Within DFT (r2SCAN), the (101) surface plane of Sc$_2$GeAs in Cmcm, no. 63 is found to have a surface energy of 0.9 J/m2.

Within r2SCAN+rVV10, the (10-1) surface plane of disilver carbonate in P2$_1$/m, no. 11 is found to have a surface energy of 0.4 J/m2.

The (21-31) surface plane of Li$_6$Mg in R-3, no. 148 was studied in DFT (r2SCAN), where its surface energy equals 0.6 J/m2.

Within DFT (r2SCAN), the (10-10) surface of wurtzite GaAs in P63mc is found to have a surface energy of 0.6 J/m2. In experiments on GaAs (F-43m), the surface energy is 0.76 J/m² (single crystal, (110) face, double cantilever beam).

Within DFT (r2SCAN), the (301) surface plane of Ti$_2$MnB$_2$ in P4/mbm, no. 127 (NM calculation) is found to have a surface energy of 3.4 J/m2.

Within DFT (r2SCAN), the (20-1) surface plane of Ni$_6$Zn$_5$Al in P2/m, no. 10 (NM calculation) is found to have a surface energy of 1.7 J/m2.

The (111) surface plane of Rb$_2$HgAsBr$_6$ in Fm-3m, no. 225 was studied in r2SCAN+rVV10, where its surface energy equals 0.1 J/m2.

The (100) surface plane of Sc$_4$SbTe$_3$ in I4/mmm, no. 139 was studied in r2SCAN+rVV10, where its surface energy equals 0.6 J/m2.

Within r2SCAN+rVV10, the (213) surface of Cu3GaTe4 in I-42m is found to have a surface energy of 0.6 J/m2.

Within DFT (r2SCAN), the (110) surface of Co2TiSi in Fm-3m is found to have a surface energy of 2.4 J/m2.

Within DFT (r2SCAN), the (411) surface plane of CoPt$_8$ in I4/mmm, no. 139 is found to have a surface energy of 1.9 J/m2.

Within r2SCAN+rVV10, the (001) surface plane of distorted perovskite strontium hafnium sulfide is found to have a surface energy of 0.8 J/m2.

The (210) surface plane of GaNb$_3$O$_9$ in Pmc2$_1$, no. 26 was studied in DFT (r2SCAN), where its surface energy equals 0.8 J/m2.

The (111) surface plane of Tb$_4$CoAg in F-43m, no. 216 (NM calculation) was studied in DFT (r2SCAN), where its surface energy equals 1.0 J/m2.

Within DFT (r2SCAN), the (11-20) surface of LuBiO3 in R3c (remark: perhaps lowered by a distortion) is found to have a surface energy of 1.0 J/m2.

The (101) surface of La2Te in I4/mmm was studied in DFT-PBEsol, where its surface energy equals 0.8 J/m2.

The (0001) surface plane of Ga$_3$AlO$_6$ in R-3, no. 148 was studied in DFT (r2SCAN), where its surface energy equals 1.1 J/m2.

The (11-1) surface plane of monoclinic zirconium oxide in P2$_1$/c, no. 14 was studied in DFT (r2SCAN), where its surface energy equals 1.2 J/m2. As measured, ZrO2 (monoclinic, P21/c) has a mean surface energy of 1.9 J/m² (surface enthalpy, derived from calorimetric data).

The (101) surface of YMoN2 in C2/m was studied in DFT (r2SCAN), where its surface energy equals 1.1 J/m2.

Within DFT (r2SCAN), the (210) surface plane of ZnBeGe$_2$N$_4$ in Pc, no. 7 is found to have a surface energy of 1.9 J/m2.

Within DFT (r2SCAN), the (110) surface plane of ZnNiSi$_2$O$_6$ in C2/c, no. 15 is found to have a surface energy of 1.0 J/m2.

The (100) surface plane of Cs$_2$AgYBr$_6$ in Fm-3m, no. 225 was studied in DFT (r2SCAN), where its surface energy equals 0.2 J/m2.

Within r2SCAN+rVV10, the (1-10) surface plane of (C$_4$H$_4$N$_2$)(C$_2$I$_2$) in P-1, no. 2 is found to have a surface energy of 0.1 J/m2.

The (001) surface plane of CuHg$_2$AlS$_4$ in I-42m, no. 121 was studied in DFT (r2SCAN) (remark: may be polar), where its surface energy equals 1.3 J/m2.

The (01-15) surface plane of ZnAlSbTe in R3m, no. 160 was studied in DFT (r2SCAN) (remark: may be polar), where its surface energy equals 0.7 J/m2.

The (001) surface of Li4Ca3Ge2N6 in C2/m was studied in DFT (r2SCAN), where its surface energy equals 1.1 J/m2.

Within r2SCAN+rVV10, the (2-21) surface of Ta3Ni7 in P-1 (no spin) is found to have a surface energy of 3.1 J/m2.

Within DFT (r2SCAN), the (001) surface of KPd2Pb2 in I4/mmm is found to have a surface energy of 0.4 J/m2.

Within r2SCAN+rVV10, the (001) surface of MgHgTe2 in I-42d is found to have a surface energy of 0.4 J/m2.

The (111) surface plane of (XeF$_2$)(N$_2$O$_4$) in P-1, no. 2 was studied in r2SCAN+rVV10, where its surface energy equals 0.1 J/m2.

The (103) surface plane of Sr$_4$As$_2$O in I4/mmm, no. 139 was studied in DFT (r2SCAN), where its surface energy equals 0.7 J/m2.

The (100) surface plane of tantalum oxide phosphate in Pnma, no. 62 was studied in DFT (r2SCAN), where its surface energy equals 1.0 J/m2.